Simulation summary

Co monomer on Cu(100) with a quarter of the first-layer atoms replaced by Ni | transition-state theory on r²SCAN+rVV10 (remark: not checked against measurements; the added element's arrangement is assumed; the prefactor is assumed, and may be tenfold off) | rate constant k_ex(25 °C) per path for exchange with a surface atom: 0.00059 s⁻¹ | rate constant k_ex(100 °C) per path for exchange with a surface atom: 0.89 s⁻¹ | rate constant k_ex(250 °C) per path for exchange with a surface atom: 3800 s⁻¹ | rate constant k_ex(400 °C) per path for exchange with a surface atom: 390000 s⁻¹